Relaxed structures from a DFT study of the reaction SnH3* → SnH2* + H* (decomposition of an adsorbed fragment; the group's H moves to a surface Si atom that is three or more bonds from its site, and its Sn atom bonds to a surface Si atom that is two bonds from its site) at the two atoms of one dimer (Si-SnH3 and Si-H) on otherwise clean Si0.5Ge0.5(001)-2×1, strained to the lattice of Si (−2.0%)

They can include metastable forms and reference structures, such as a clean host or a free molecule. Learned potentials proposed many of the starting structures, and made any amorphous part.

A slab (Ge55H36Si57Sn), relaxed in r2SCAN+rVV10 with the first 64 atoms held:
149
Lattice="15.3748 0 0 0 15.3748 0 0 0 25" pbc="T T F"
H 1.922 0.803 6.033
H 5.766 0.766 6
H 9.609 0.803 6.033
H 13.453 0.766 6
H 1.922 3.04 6.033
H 9.609 3.04 6.033
H 5.766 3.078 6
H 13.453 3.078 6
H 1.922 4.647 6.033
H 5.766 4.647 6.033
H 9.609 4.61 6
H 13.453 4.61 6
H 1.922 6.884 6.033
H 5.766 6.884 6.033
H 9.609 6.921 6
H 13.453 6.921 6
H 1.922 8.453 6
H 5.766 8.453 6
H 9.609 8.453 6
H 13.453 8.491 6.033
H 13.453 10.728 6.033
H 1.922 10.765 6
H 5.766 10.765 6
H 9.609 10.765 6
H 1.922 12.335 6.033
H 5.766 12.335 6.033
H 9.609 12.297 6
H 13.453 12.335 6.033
H 1.922 14.571 6.033
H 5.766 14.571 6.033
H 9.609 14.609 6
H 13.453 14.571 6.033
Si 1.922 1.922 7.018
Ge 5.766 1.922 7.018
Si 9.609 1.922 7.018
Ge 13.453 1.922 7.018
Si 1.922 5.766 7.018
Si 5.766 5.766 7.018
Ge 9.609 5.766 7.018
Ge 13.453 5.766 7.018
Ge 1.922 9.609 7.018
Ge 5.766 9.609 7.018
Ge 9.609 9.609 7.018
Si 13.453 9.609 7.018
Si 1.922 13.453 7.018
Si 5.766 13.453 7.018
Ge 9.609 13.453 7.018
Si 13.453 13.453 7.018
Si 0 1.922 8.424
Ge 3.844 1.922 8.424
Si 7.687 1.922 8.424
Ge 11.531 1.922 8.424
Ge 0 5.766 8.424
Si 3.844 5.766 8.424
Ge 7.687 5.766 8.424
Ge 11.531 5.766 8.424
Ge 0 9.609 8.424
Si 3.844 9.609 8.424
Si 7.687 9.609 8.424
Si 11.531 9.609 8.424
Ge 0 13.453 8.424
Ge 3.844 13.453 8.424
Si 7.687 13.453 8.424
Si 11.531 13.453 8.424
Si 7.666 0 9.79
Si 15.318 0.029 9.814
Ge 7.677 3.816 9.834
Si 11.605 3.844 9.83
Ge 15.329 3.815 9.845
Si 3.893 3.867 9.787
Ge 3.823 7.689 9.817
Ge 7.658 7.715 9.841
Ge 11.545 7.719 9.841
Si 15.343 7.687 9.825
Ge 3.878 11.504 9.834
Si 7.702 11.527 9.771
Si 11.563 11.532 9.778
Si 15.366 11.532 9.817
Ge 3.832 -0.001 9.873
Ge 11.546 15.342 9.863
Si 1.848 0.028 11.148
Ge 1.978 3.812 11.144
Si 1.867 7.717 11.144
Si 1.908 11.51 11.119
Si 9.627 11.525 11.084
Ge 9.669 3.802 11.166
Si 9.597 7.723 11.161
Si 9.555 15.348 11.156
Si 13.466 0.006 11.303
Ge 5.749 3.839 11.311
Si 13.443 3.833 11.316
Ge 5.731 7.702 11.333
Ge 13.475 7.712 11.327
Ge 5.838 11.529 11.29
Ge 13.469 11.54 11.28
Ge 5.788 15.368 11.317
Si 1.924 1.895 12.526
Si 9.6 1.865 12.525
Ge 1.919 5.786 12.534
Ge 9.673 5.791 12.515
Si 1.906 9.629 12.473
Si 9.65 9.641 12.456
Ge 1.907 13.446 12.491
Si 9.593 13.411 12.46
Si 13.442 1.921 12.69
Si 13.499 13.48 12.707
Ge 5.722 1.92 12.814
Ge 13.478 5.746 12.797
Ge 5.747 5.767 12.802
Ge 5.75 9.627 12.812
Si 13.479 9.636 12.755
Ge 5.793 13.436 12.813
Ge 0.042 1.861 14.045
Si 0.099 9.54 14.008
Si 7.845 9.619 13.989
Si 3.678 9.713 14.04
Ge 11.448 9.677 14.034
Ge 11.471 13.324 13.984
Ge 7.789 1.776 14.121
Si 3.691 2.004 14.085
Ge 11.474 2.062 14.065
Si 0.097 5.907 14.12
Ge 7.8 5.851 14.103
Si 3.744 13.283 14.076
Si 7.841 13.545 14.073
Si 0.051 13.564 14.069
Ge 3.759 5.643 14.215
Ge 11.45 5.724 14.166
Si 0.957 3.887 14.85
Si 2.808 7.706 14.827
Si 0.951 11.558 14.782
Si 8.779 11.573 14.824
Ge 2.856 15.318 14.884
Ge 10.554 15.364 14.873
Ge 8.773 3.819 14.986
Si 10.879 7.74 15.305
Si 8.484 7.793 15.316
Si 0.578 7.76 15.524
Si 8.267 15.3 15.616
Si 11.068 3.849 15.652
Ge 3.226 11.495 15.666
Ge 11.05 11.529 15.682
Ge 0.475 15.365 15.691
Ge 3.218 3.751 15.753
H 11.397 7.814 16.703
H 5.468 8.018 17.005
Sn 7.112 7.868 17.487
H 7.283 6.418 18.378
H 7.513 9.206 18.474

A slab (Ge55H36Si57Sn), relaxed in r2SCAN+rVV10 with the first 64 atoms held:
149
Lattice="15.3748 0 0 0 15.3748 0 0 0 25" pbc="T T F"
H 1.922 0.803 6.033
H 5.766 0.766 6
H 9.609 0.803 6.033
H 13.453 0.766 6
H 1.922 3.04 6.033
H 9.609 3.04 6.033
H 5.766 3.078 6
H 13.453 3.078 6
H 1.922 4.647 6.033
H 5.766 4.647 6.033
H 9.609 4.61 6
H 13.453 4.61 6
H 1.922 6.884 6.033
H 5.766 6.884 6.033
H 9.609 6.921 6
H 13.453 6.921 6
H 1.922 8.453 6
H 5.766 8.453 6
H 9.609 8.453 6
H 13.453 8.491 6.033
H 13.453 10.728 6.033
H 1.922 10.765 6
H 5.766 10.765 6
H 9.609 10.765 6
H 1.922 12.335 6.033
H 5.766 12.335 6.033
H 9.609 12.297 6
H 13.453 12.335 6.033
H 1.922 14.571 6.033
H 5.766 14.571 6.033
H 9.609 14.609 6
H 13.453 14.571 6.033
Si 1.922 1.922 7.018
Ge 5.766 1.922 7.018
Si 9.609 1.922 7.018
Ge 13.453 1.922 7.018
Si 1.922 5.766 7.018
Si 5.766 5.766 7.018
Ge 9.609 5.766 7.018
Ge 13.453 5.766 7.018
Ge 1.922 9.609 7.018
Ge 5.766 9.609 7.018
Ge 9.609 9.609 7.018
Si 13.453 9.609 7.018
Si 1.922 13.453 7.018
Si 5.766 13.453 7.018
Ge 9.609 13.453 7.018
Si 13.453 13.453 7.018
Si 0 1.922 8.424
Ge 3.844 1.922 8.424
Si 7.687 1.922 8.424
Ge 11.531 1.922 8.424
Ge 0 5.766 8.424
Si 3.844 5.766 8.424
Ge 7.687 5.766 8.424
Ge 11.531 5.766 8.424
Ge 0 9.609 8.424
Si 3.844 9.609 8.424
Si 7.687 9.609 8.424
Si 11.531 9.609 8.424
Ge 0 13.453 8.424
Ge 3.844 13.453 8.424
Si 7.687 13.453 8.424
Si 11.531 13.453 8.424
Si 7.694 0.002 9.779
Si 15.345 0.028 9.807
Ge 7.63 3.818 9.843
Si 11.563 3.84 9.827
Ge 15.291 3.814 9.84
Si 3.853 3.87 9.788
Si 0.02 7.688 9.821
Ge 3.885 7.69 9.817
Ge 7.699 7.712 9.844
Ge 11.583 7.717 9.843
Ge 3.844 11.502 9.838
Si 7.671 11.529 9.789
Si 11.527 11.532 9.774
Si 15.338 11.532 9.822
Ge 3.873 0 9.867
Ge 11.58 15.344 9.864
Si 1.887 0.032 11.122
Ge 1.925 3.814 11.143
Si 1.931 7.722 11.131
Si 1.87 11.511 11.134
Si 9.602 11.53 11.101
Si 9.586 15.359 11.141
Ge 9.623 3.795 11.17
Si 9.647 7.71 11.17
Si 13.511 -0.001 11.305
Si 13.395 3.815 11.302
Ge 5.689 3.854 11.327
Ge 13.532 7.708 11.317
Ge 5.786 11.52 11.311
Ge 13.418 11.546 11.27
Ge 5.835 15.373 11.311
Ge 5.79 7.702 11.352
Si 1.923 1.886 12.511
Si 9.59 1.857 12.53
Ge 1.921 5.797 12.517
Ge 9.602 5.776 12.536
Si 1.908 9.618 12.482
Si 9.576 9.631 12.46
Si 9.574 13.44 12.458
Ge 1.898 13.469 12.479
Si 13.43 1.913 12.689
Si 13.503 9.636 12.734
Si 13.48 13.471 12.717
Ge 5.71 1.918 12.806
Ge 13.511 5.731 12.767
Ge 5.789 5.772 12.836
Ge 5.773 13.448 12.812
Ge 5.777 9.623 12.851
Ge 0.041 2.045 14.027
Ge 11.461 9.565 13.985
Si 0.104 9.714 14.018
Si 0.049 13.283 14.043
Ge 11.449 13.628 14.001
Si 3.676 1.778 14.074
Ge 11.456 1.828 14.053
Ge 7.764 2.007 14.137
Si 0.117 5.639 14.122
Ge 11.496 5.814 14.142
Si 3.686 9.509 14.053
Si 7.863 9.694 14.054
Si 7.826 13.327 14.06
Si 3.721 13.613 14.078
Ge 7.824 5.715 14.18
Ge 3.758 5.938 14.176
Si 0.958 7.693 14.802
Ge 2.815 11.565 14.85
Si 8.696 15.335 14.836
Ge 2.817 3.839 14.914
Si 10.511 3.822 14.874
Ge 10.495 11.589 14.865
Ge 0.909 15.324 14.9
Si 10.753 7.736 15.336
Si 8.363 7.766 15.303
Si 0.514 11.5 15.537
Si 0.516 3.837 15.609
Si 3.153 7.792 15.603
Si 8.215 11.519 15.554
Ge 3.285 0.001 15.719
Ge 10.976 0.007 15.715
Ge 8.272 3.833 15.789
H 11.351 7.806 16.698
H 5.994 9.079 17.542
Sn 7.284 7.957 17.635
H 6.649 6.437 18.103
H 8.391 8.48 18.83

A slab (Ge55H36Si57Sn), relaxed in r2SCAN+rVV10 with the first 64 atoms held:
149
Lattice="15.3748 0 0 0 15.3748 0 0 0 25" pbc="T T F"
H 1.922 0.803 6.033
H 5.766 0.766 6
H 9.609 0.803 6.033
H 13.453 0.766 6
H 1.922 3.04 6.033
H 9.609 3.04 6.033
H 5.766 3.078 6
H 13.453 3.078 6
H 1.922 4.647 6.033
H 5.766 4.647 6.033
H 9.609 4.61 6
H 13.453 4.61 6
H 1.922 6.884 6.033
H 5.766 6.884 6.033
H 9.609 6.921 6
H 13.453 6.921 6
H 1.922 8.453 6
H 5.766 8.453 6
H 9.609 8.453 6
H 13.453 8.491 6.033
H 13.453 10.728 6.033
H 1.922 10.765 6
H 5.766 10.765 6
H 9.609 10.765 6
H 1.922 12.335 6.033
H 5.766 12.335 6.033
H 9.609 12.297 6
H 13.453 12.335 6.033
H 1.922 14.571 6.033
H 5.766 14.571 6.033
H 9.609 14.609 6
H 13.453 14.571 6.033
Si 1.922 1.922 7.018
Ge 5.766 1.922 7.018
Si 9.609 1.922 7.018
Ge 13.453 1.922 7.018
Si 1.922 5.766 7.018
Si 5.766 5.766 7.018
Ge 9.609 5.766 7.018
Ge 13.453 5.766 7.018
Ge 1.922 9.609 7.018
Ge 5.766 9.609 7.018
Ge 9.609 9.609 7.018
Si 13.453 9.609 7.018
Si 1.922 13.453 7.018
Si 5.766 13.453 7.018
Ge 9.609 13.453 7.018
Si 13.453 13.453 7.018
Si 0 1.922 8.424
Ge 3.844 1.922 8.424
Si 7.687 1.922 8.424
Ge 11.531 1.922 8.424
Ge 0 5.766 8.424
Si 3.844 5.766 8.424
Ge 7.687 5.766 8.424
Ge 11.531 5.766 8.424
Ge 0 9.609 8.424
Si 3.844 9.609 8.424
Si 7.687 9.609 8.424
Si 11.531 9.609 8.424
Ge 0 13.453 8.424
Ge 3.844 13.453 8.424
Si 7.687 13.453 8.424
Si 11.531 13.453 8.424
Si 7.666 0 9.79
Si 15.318 0.029 9.814
Ge 7.676 3.816 9.834
Si 11.605 3.844 9.83
Ge 15.329 3.816 9.845
Si 3.892 3.867 9.787
Ge 3.823 7.688 9.817
Ge 7.658 7.714 9.842
Ge 11.545 7.719 9.841
Si 15.343 7.686 9.826
Ge 3.878 11.504 9.834
Si 7.702 11.527 9.771
Si 11.563 11.532 9.778
Si 15.366 11.532 9.817
Ge 11.546 15.342 9.863
Ge 3.832 15.373 9.873
Si 1.848 0.028 11.148
Ge 1.977 3.813 11.144
Si 1.867 7.715 11.145
Si 1.908 11.51 11.119
Si 9.627 11.525 11.084
Ge 9.668 3.802 11.166
Si 9.597 7.723 11.162
Si 9.555 15.348 11.156
Si 13.466 0.007 11.303
Ge 5.748 3.839 11.312
Si 13.443 3.834 11.316
Ge 5.731 7.7 11.333
Ge 13.475 7.712 11.327
Ge 5.838 11.528 11.29
Ge 13.469 11.541 11.279
Ge 5.788 15.367 11.317
Si 1.923 1.895 12.524
Si 9.6 1.864 12.524
Ge 1.917 5.785 12.538
Ge 9.671 5.791 12.515
Si 1.907 9.628 12.471
Si 9.65 9.642 12.456
Ge 1.907 13.446 12.493
Si 9.592 13.411 12.46
Si 13.442 1.923 12.69
Si 13.498 13.482 12.708
Ge 5.72 1.918 12.813
Ge 13.478 5.747 12.797
Ge 5.745 5.766 12.804
Ge 5.75 9.626 12.812
Si 13.479 9.638 12.754
Ge 5.793 13.435 12.813
Ge 0.043 1.869 14.042
Si 0.101 9.546 14.004
Si 7.845 9.619 13.989
Si 3.676 9.707 14.039
Ge 11.448 9.678 14.033
Ge 11.471 13.323 13.986
Ge 7.789 1.775 14.119
Si 3.688 1.999 14.082
Ge 11.473 2.061 14.065
Si 0.094 5.913 14.125
Ge 7.799 5.851 14.105
Si 3.745 13.277 14.079
Si 7.841 13.544 14.074
Si 0.049 13.57 14.072
Ge 3.758 5.636 14.219
Ge 11.45 5.723 14.165
Si 2.805 7.7 14.825
Si 0.95 11.564 14.782
Si 8.78 11.573 14.825
Si 0.955 3.894 14.853
Ge 2.855 15.311 14.883
Ge 10.552 15.363 14.873
Ge 8.773 3.818 14.984
Si 10.881 7.74 15.303
Si 8.486 7.793 15.316
Si 0.577 7.768 15.524
Si 8.266 15.301 15.615
Si 11.068 3.847 15.651
Ge 3.224 11.489 15.666
Ge 11.051 11.528 15.683
Ge 0.475 15.373 15.691
Ge 3.216 3.743 15.755
H 11.399 7.815 16.7
H 5.491 8.017 17.048
Sn 7.144 7.887 17.503
H 7.342 6.46 18.426
H 7.554 9.251 18.451

A slab (Ge55H36Si57Sn), relaxed in r2SCAN+rVV10 with the first 64 atoms held:
149
Lattice="15.3748 0 0 0 15.3748 0 0 0 25" pbc="T T F"
H 1.922 0.803 6.033
H 5.766 0.766 6
H 9.609 0.803 6.033
H 13.453 0.766 6
H 1.922 3.04 6.033
H 9.609 3.04 6.033
H 5.766 3.078 6
H 13.453 3.078 6
H 1.922 4.647 6.033
H 5.766 4.647 6.033
H 9.609 4.61 6
H 13.453 4.61 6
H 1.922 6.884 6.033
H 5.766 6.884 6.033
H 9.609 6.921 6
H 13.453 6.921 6
H 1.922 8.453 6
H 5.766 8.453 6
H 9.609 8.453 6
H 13.453 8.491 6.033
H 13.453 10.728 6.033
H 1.922 10.765 6
H 5.766 10.765 6
H 9.609 10.765 6
H 1.922 12.335 6.033
H 5.766 12.335 6.033
H 9.609 12.297 6
H 13.453 12.335 6.033
H 1.922 14.571 6.033
H 5.766 14.571 6.033
H 9.609 14.609 6
H 13.453 14.571 6.033
Si 1.922 1.922 7.018
Ge 5.766 1.922 7.018
Si 9.609 1.922 7.018
Ge 13.453 1.922 7.018
Si 1.922 5.766 7.018
Si 5.766 5.766 7.018
Ge 9.609 5.766 7.018
Ge 13.453 5.766 7.018
Ge 1.922 9.609 7.018
Ge 5.766 9.609 7.018
Ge 9.609 9.609 7.018
Si 13.453 9.609 7.018
Si 1.922 13.453 7.018
Si 5.766 13.453 7.018
Ge 9.609 13.453 7.018
Si 13.453 13.453 7.018
Si 0 1.922 8.424
Ge 3.844 1.922 8.424
Si 7.687 1.922 8.424
Ge 11.531 1.922 8.424
Ge 0 5.766 8.424
Si 3.844 5.766 8.424
Ge 7.687 5.766 8.424
Ge 11.531 5.766 8.424
Ge 0 9.609 8.424
Si 3.844 9.609 8.424
Si 7.687 9.609 8.424
Si 11.531 9.609 8.424
Ge 0 13.453 8.424
Ge 3.844 13.453 8.424
Si 7.687 13.453 8.424
Si 11.531 13.453 8.424
Si 7.684 0.001 9.783
Si 15.333 0.029 9.812
Ge 7.653 3.816 9.844
Si 11.584 3.842 9.826
Ge 15.302 3.813 9.836
Si 3.863 3.87 9.795
Ge 3.86 7.69 9.807
Ge 7.686 7.716 9.835
Si 15.371 7.687 9.827
Ge 3.853 11.504 9.844
Si 7.681 11.528 9.783
Si 11.543 11.531 9.771
Si 15.35 11.531 9.814
Ge 3.861 0.001 9.863
Ge 11.571 7.717 9.851
Ge 11.562 15.34 9.871
Si 1.879 0.035 11.122
Ge 1.932 3.82 11.146
Si 1.914 7.723 11.127
Si 1.876 11.513 11.135
Si 9.612 11.523 11.086
Ge 9.65 3.803 11.169
Si 9.617 7.722 11.167
Si 9.567 15.346 11.158
Ge 5.817 0 11.308
Ge 5.714 3.845 11.328
Si 13.418 3.822 11.305
Ge 5.768 7.706 11.324
Ge 13.514 7.703 11.341
Ge 5.806 11.532 11.311
Ge 13.443 11.533 11.261
Si 13.492 15.37 11.315
Si 1.927 1.89 12.509
Si 9.598 1.864 12.525
Ge 1.919 5.806 12.522
Ge 9.672 5.79 12.524
Si 1.907 9.617 12.476
Si 9.65 9.641 12.46
Si 9.586 13.409 12.462
Ge 1.902 13.473 12.481
Si 13.439 1.914 12.692
Si 13.483 9.641 12.749
Si 13.49 13.458 12.708
Ge 5.714 1.918 12.819
Ge 13.49 5.721 12.796
Ge 5.759 5.783 12.811
Ge 5.754 9.619 12.825
Ge 5.782 13.454 12.821
Ge 0.05 2.044 14.029
Si 7.852 9.614 14.003
Si 0.1 9.708 14.005
Ge 11.457 9.684 14.027
Si 0.052 13.276 14.044
Ge 11.465 13.311 13.988
Si 3.677 1.773 14.073
Ge 7.786 1.775 14.121
Ge 11.471 2.058 14.066
Si 0.112 5.634 14.124
Ge 7.806 5.86 14.128
Si 3.677 9.503 14.052
Si 3.728 13.619 14.081
Si 7.834 13.55 14.076
Ge 11.463 5.708 14.159
Ge 3.75 5.945 14.183
Si 0.952 7.69 14.799
Ge 2.822 11.568 14.845
Si 8.77 11.578 14.83
Ge 2.823 3.835 14.913
Ge 0.909 15.317 14.9
Ge 10.557 15.357 14.872
Ge 8.77 3.816 14.991
Si 10.913 7.736 15.282
Si 8.523 7.797 15.331
Si 0.523 11.489 15.528
Si 0.527 3.836 15.609
Si 3.146 7.796 15.613
Si 8.272 15.302 15.617
Ge 3.286 0.002 15.724
Si 11.068 3.843 15.654
Ge 11.043 11.522 15.689
H 11.433 7.811 16.68
H 5.787 8.077 17.552
Sn 7.49 7.932 17.678
H 8.108 9.302 18.497
H 7.867 6.521 18.568

A slab (Ge55H36Si57Sn), relaxed in r2SCAN+rVV10 with the first 64 atoms held:
149
Lattice="15.3748 0 0 0 15.3748 0 0 0 25" pbc="T T F"
H 1.922 0.803 6.033
H 5.766 0.766 6
H 9.609 0.803 6.033
H 13.453 0.766 6
H 1.922 3.04 6.033
H 9.609 3.04 6.033
H 5.766 3.078 6
H 13.453 3.078 6
H 1.922 4.647 6.033
H 5.766 4.647 6.033
H 9.609 4.61 6
H 13.453 4.61 6
H 1.922 6.884 6.033
H 5.766 6.884 6.033
H 9.609 6.921 6
H 13.453 6.921 6
H 1.922 8.453 6
H 5.766 8.453 6
H 9.609 8.453 6
H 13.453 8.491 6.033
H 13.453 10.728 6.033
H 1.922 10.765 6
H 5.766 10.765 6
H 9.609 10.765 6
H 1.922 12.335 6.033
H 5.766 12.335 6.033
H 9.609 12.297 6
H 13.453 12.335 6.033
H 1.922 14.571 6.033
H 5.766 14.571 6.033
H 9.609 14.609 6
H 13.453 14.571 6.033
Si 1.922 1.922 7.018
Ge 5.766 1.922 7.018
Si 9.609 1.922 7.018
Ge 13.453 1.922 7.018
Si 1.922 5.766 7.018
Si 5.766 5.766 7.018
Ge 9.609 5.766 7.018
Ge 13.453 5.766 7.018
Ge 1.922 9.609 7.018
Ge 5.766 9.609 7.018
Ge 9.609 9.609 7.018
Si 13.453 9.609 7.018
Si 1.922 13.453 7.018
Si 5.766 13.453 7.018
Ge 9.609 13.453 7.018
Si 13.453 13.453 7.018
Si 0 1.922 8.424
Ge 3.844 1.922 8.424
Si 7.687 1.922 8.424
Ge 11.531 1.922 8.424
Ge 0 5.766 8.424
Si 3.844 5.766 8.424
Ge 7.687 5.766 8.424
Ge 11.531 5.766 8.424
Ge 0 9.609 8.424
Si 3.844 9.609 8.424
Si 7.687 9.609 8.424
Si 11.531 9.609 8.424
Ge 0 13.453 8.424
Ge 3.844 13.453 8.424
Si 7.687 13.453 8.424
Si 11.531 13.453 8.424
Si 7.674 0.002 9.783
Si 15.322 0.027 9.811
Ge 7.657 3.817 9.835
Si 11.585 3.841 9.833
Ge 15.323 3.815 9.847
Si 3.887 3.868 9.786
Ge 3.842 7.687 9.824
Ge 11.556 7.72 9.838
Si 15.357 7.688 9.82
Ge 3.865 11.502 9.828
Si 7.7 11.527 9.772
Si 11.557 11.533 9.781
Si 15.352 11.534 9.823
Ge 3.833 -0.001 9.874
Ge 7.673 7.711 9.851
Ge 11.558 15.343 9.859
Ge 1.973 3.812 11.144
Si 1.879 7.714 11.141
Si 1.898 11.508 11.118
Si 9.622 11.526 11.091
Si 9.564 15.353 11.143
Si 1.848 0.024 11.15
Ge 9.642 3.791 11.173
Si 9.622 7.716 11.172
Ge 5.799 0.002 11.308
Si 13.478 0.001 11.302
Si 13.427 3.825 11.309
Ge 5.731 3.85 11.319
Ge 13.489 7.728 11.314
Ge 5.826 11.513 11.274
Ge 13.454 11.555 11.294
Ge 5.75 7.685 11.353
Si 9.643 13.428 12.448
Si 1.924 1.894 12.524
Si 9.599 1.852 12.537
Ge 1.922 5.786 12.536
Ge 9.604 5.778 12.529
Si 1.907 9.625 12.467
Si 9.652 9.639 12.465
Ge 1.898 13.441 12.497
Si 13.438 1.92 12.684
Si 13.462 13.492 12.736
Ge 5.723 1.917 12.809
Ge 5.781 5.759 12.842
Ge 13.504 5.752 12.76
Ge 5.754 9.627 12.814
Si 13.478 9.641 12.758
Ge 5.758 13.431 12.774
Ge 0.04 1.871 14.036
Si 0.104 9.554 14
Si 7.846 9.608 14.001
Si 3.676 9.704 14.035
Ge 11.449 9.69 14.047
Si 7.813 13.438 14.015
Ge 11.429 13.485 14.036
Ge 11.472 1.822 14.057
Si 3.691 2 14.081
Ge 11.494 5.83 14.134
Si 0.098 5.923 14.122
Si 3.736 13.274 14.081
Si 0.035 13.577 14.074
Ge 7.774 2.013 14.152
Ge 3.765 5.635 14.216
Ge 7.83 5.714 14.174
Si 8.789 0 14.843
Si 0.95 3.897 14.845
Si 2.807 7.695 14.823
Si 8.855 11.539 14.832
Si 0.946 11.575 14.783
Si 10.535 3.825 14.874
Ge 2.858 15.314 14.884
Si 8.425 7.745 15.305
Si 10.816 7.775 15.323
Si 0.576 7.777 15.523
Ge 0.477 0.003 15.689
Ge 3.222 11.484 15.667
Ge 11.107 11.584 15.658
Ge 11.053 15.331 15.689
Ge 3.208 3.748 15.75
Ge 8.291 3.842 15.789
H 11.367 7.798 16.709
H 5.506 7.832 17.179
Sn 7.178 7.99 17.539
H 7.439 9.554 18.188
H 7.599 6.818 18.707

A slab (Ge55H36Si57Sn), relaxed in r2SCAN+rVV10 with the first 64 atoms held:
149
Lattice="15.3748 0 0 0 15.3748 0 0 0 25" pbc="T T F"
H 1.922 0.803 6.033
H 5.766 0.766 6
H 9.609 0.803 6.033
H 13.453 0.766 6
H 1.922 3.04 6.033
H 9.609 3.04 6.033
H 5.766 3.078 6
H 13.453 3.078 6
H 1.922 4.647 6.033
H 5.766 4.647 6.033
H 9.609 4.61 6
H 13.453 4.61 6
H 1.922 6.884 6.033
H 5.766 6.884 6.033
H 9.609 6.921 6
H 13.453 6.921 6
H 1.922 8.453 6
H 5.766 8.453 6
H 9.609 8.453 6
H 13.453 8.491 6.033
H 13.453 10.728 6.033
H 1.922 10.765 6
H 5.766 10.765 6
H 9.609 10.765 6
H 1.922 12.335 6.033
H 5.766 12.335 6.033
H 9.609 12.297 6
H 13.453 12.335 6.033
H 1.922 14.571 6.033
H 5.766 14.571 6.033
H 9.609 14.609 6
H 13.453 14.571 6.033
Si 1.922 1.922 7.018
Ge 5.766 1.922 7.018
Si 9.609 1.922 7.018
Ge 13.453 1.922 7.018
Si 1.922 5.766 7.018
Si 5.766 5.766 7.018
Ge 9.609 5.766 7.018
Ge 13.453 5.766 7.018
Ge 1.922 9.609 7.018
Ge 5.766 9.609 7.018
Ge 9.609 9.609 7.018
Si 13.453 9.609 7.018
Si 1.922 13.453 7.018
Si 5.766 13.453 7.018
Ge 9.609 13.453 7.018
Si 13.453 13.453 7.018
Si 0 1.922 8.424
Ge 3.844 1.922 8.424
Si 7.687 1.922 8.424
Ge 11.531 1.922 8.424
Ge 0 5.766 8.424
Si 3.844 5.766 8.424
Ge 7.687 5.766 8.424
Ge 11.531 5.766 8.424
Ge 0 9.609 8.424
Si 3.844 9.609 8.424
Si 7.687 9.609 8.424
Si 11.531 9.609 8.424
Ge 0 13.453 8.424
Ge 3.844 13.453 8.424
Si 7.687 13.453 8.424
Si 11.531 13.453 8.424
Si 7.677 0 9.786
Si 15.33 0.028 9.809
Ge 7.652 3.817 9.833
Si 11.582 3.842 9.832
Ge 15.32 3.816 9.849
Si 3.881 3.869 9.782
Ge 3.849 7.687 9.826
Ge 11.557 7.717 9.833
Si 15.364 7.687 9.817
Ge 3.869 11.502 9.831
Si 7.692 11.528 9.778
Si 11.546 11.534 9.781
Si 15.356 11.535 9.824
Ge 7.671 7.71 9.851
Ge 11.564 15.345 9.855
Ge 3.844 15.372 9.877
Si 1.856 0.028 11.147
Ge 1.971 3.817 11.146
Si 1.883 7.717 11.14
Si 1.901 11.512 11.121
Si 9.617 11.53 11.099
Si 9.576 15.358 11.139
Ge 9.638 3.795 11.168
Si 9.626 7.713 11.165
Si 13.484 0.01 11.294
Ge 5.723 3.848 11.312
Si 13.421 3.826 11.31
Ge 13.493 7.716 11.303
Ge 5.818 11.511 11.291
Ge 13.445 11.555 11.284
Ge 5.808 15.362 11.321
Ge 5.752 7.694 11.363
Si 1.92 1.896 12.522
Si 9.592 1.856 12.526
Ge 1.918 5.792 12.539
Ge 9.593 5.779 12.527
Si 1.906 9.627 12.468
Si 9.574 9.632 12.458
Ge 1.902 13.448 12.498
Si 9.579 13.439 12.456
Si 13.435 1.922 12.686
Si 13.498 9.636 12.732
Si 13.485 13.494 12.717
Ge 5.715 1.917 12.8
Ge 5.774 5.753 12.836
Ge 13.498 5.752 12.767
Ge 5.773 9.624 12.841
Ge 5.783 13.425 12.806
Ge 11.459 1.831 14.047
Ge 0.037 1.87 14.035
Si 0.104 9.547 14.004
Ge 11.455 9.563 13.984
Si 3.678 9.696 14.031
Si 7.857 9.696 14.046
Ge 11.452 13.636 14.001
Si 3.686 1.992 14.077
Ge 7.766 2.006 14.133
Ge 11.48 5.825 14.136
Si 0.094 5.922 14.126
Si 3.742 13.264 14.083
Si 7.832 13.317 14.056
Si 0.041 13.58 14.076
Ge 3.764 5.63 14.222
Ge 7.817 5.71 14.171
Si 0.946 3.895 14.846
Si 2.803 7.692 14.822
Si 0.941 11.571 14.781
Si 8.69 15.332 14.832
Si 10.514 3.824 14.874
Ge 10.502 11.593 14.867
Ge 2.86 15.303 14.881
Si 10.738 7.74 15.34
Si 8.347 7.764 15.292
Si 0.571 7.772 15.531
Si 8.22 11.513 15.551
Ge 0.478 0.006 15.691
Ge 10.971 0.014 15.71
Ge 3.202 3.738 15.749
Ge 3.213 11.474 15.663
Ge 8.271 3.832 15.785
H 11.336 7.809 16.703
H 5.607 8.627 17.239
Sn 7.151 7.945 17.563
H 6.914 6.394 18.247
H 7.963 8.931 18.697
